- In5GaTe6, isolated sheet: AM05 electron affinity 3.7 eV
- δ′-NbN (P63/mmc), neutral N interstitial, 36-atom cell, N-rich: DFT (PBEsol) formation energy 4.0 eV
- SiC3 (11-20) surface (R3m), 4.2 Å film: DFT (PBEsol) specific surface energy 1.8 J/m2
- Sc4AlN5 (Immm): LAK directionally averaged hole effective mass (harmonic mean) 0.402 m_e
- Hf3SnS4Se2Te2, isolated sheet: DFT (PBEsol) (remark: doubtful) work function 5.4 eV
- strontium titanate (SrTiO3) (P63/mmc), neutral Va_O defect (6-fold site), 30-atom cell, from the pure elements: DFT (PBEsol) formation energy 4.9 eV
- WMo3N4 (Cm), Sn_W defect (site 1 of 2), 1 in 4: DFT (r2SCAN) lattice constant a 10.08 angstrom, unit-cell parameter b 5.746 angstrom, lattice parameter c 5.673 angstrom, mean dopant–neighbour distance over the 6 closest atoms 2.299 angstrom, ΔV_atom/V_atom 1.730 %
- LiSbSe2 (P21/m): DFT (r2SCAN) theoretical E_gap (HOMO-LUMO) 0.182 eV